Computed values

At the r²SCAN+D3(BJ)-ATM level, the (100) face of alpha-MgH₂ (film thickness 11.2 Å) shows an ionization energy of 6.36 eV.
According to HSE06@PBE, a two-dimensional crystal of MoSTe (P3̄m1, #164) (thickness 1 layer) (remark: doubtful) has an ionization energy of 4.64 eV.
According to r²SCAN+D3(BJ), a two-dimensional crystal of Bi₃SbSe₃Te₃ (Cm, #8) (thickness 1 layer) (remark: doubtful) has an ionization energy of 5.62 eV.
At the PBE level, the (010) face of TiSiO₄ (Cmmm, #65) (film thickness 15.6 Å) shows an ionization energy of 7.46 eV.
According to PBE, the (112̄0) face of InGaSe₃ (R3c, #161) (film thickness 10.2 Å) has an ionization energy of 5.86 eV.
According to PBE, a (001) film of InTaO4 (about 8 Å thick, with Te for the outermost O) has an ionization energy of 4.72 eV.
According to PBE+D3(BJ), a sheet of SnPtSSe3 (Pm) (2 layers) (remark: doubtful) has an ionization energy of 5.20 eV.
According to PBEsol+D3(BJ), the (110) surface of Na2HF (P4/mmm) (7.0 Å film) has an ionization energy of 4.45 eV.
At the PBE+D3(BJ) level, a two-dimensional crystal of WTeSe (C2/m, #12) (thickness 1 layer) shows an ionization energy of 4.77 eV.
At the LDA level, a two-dimensional crystal of As₄Se₃S₃ (remark: doubtful) shows an ionization energy of 5.32 eV.
At the r2SCAN level, the (001) face of Na₂Be₂O₃ (P2₁/c, #14) (film thickness 7.4 Å) shows an ionization energy of 4.85 eV.
According to PBEsol, the (110) face of antifluorite Li₂S (Fm3̄m, #225) (film thickness 4.0 Å) has an ionization energy of 5.20 eV.
According to PBE, the (110) face of cubic CsO₄Cl (film thickness 8.6 Å) (remark: doubtful: the cell's symmetry or starting geometry may have kept it from a lower structure) has an ionization energy of 6.62 eV.
At the PBEsol level, a two-dimensional crystal of W₂S₃Se (Cm, #8) (thickness 1 layer) (remark: doubtful) shows an ionization energy of 5.36 eV.
According to HSE06@PBE, a two-dimensional crystal of Sn₆MgZnO₈ (remark: doubtful) has an ionization energy of 5.54 eV.
According to HSE03, the (110) face of TlPbI₃ (Cmcm, #63) (film thickness 4.4 Å) has an ionization energy of 6.51 eV.